Calculated properties

[r2SCAN+D3(BJ)] AlOCl (aluminium oxychloride) (Pmmn, no. 59), 2D sheet, number of layers: 2: cleavage energy = 0.2 J/m²
[PBE+D3(BJ)] ordered MoS0.25Se0.25Te1.5 (Pm, no. 6), 2D sheet, number of layers: 2: cleavage energy = 0.6 J/m²
[DFT-LDA] SnO2 (stannic oxide) (P63mc, no. 186), 2D sheet, number of layers: 2: cleavage energy = 0.3 J/m²
[PBE+D3(BJ)] YLaC2I2 (Cm, no. 8), 2D sheet, number of layers: 2: cleavage energy = 0.3 J/m²
[r2SCAN+D4] MgSbSe3 (R-3, no. 148), 2D sheet, number of layers: 3: cleavage energy = 0.2 J/m²
[PBE+D3(BJ)] InSbSeTe2 (R3m, no. 160), 2D sheet, number of layers: 2: cleavage energy = 0.5 J/m²
[r2SCAN+D3(BJ)] 3R-Nb2CS2, 2D sheet, number of layers: 2: cleavage energy = 0.5 J/m²
[PBE+D3] CdI2-type tin(IV) selenide, 2D sheet, number of layers: 4 (remark: doubtful: the cell may not be fully relaxed): cleavage energy = 0.3 J/m²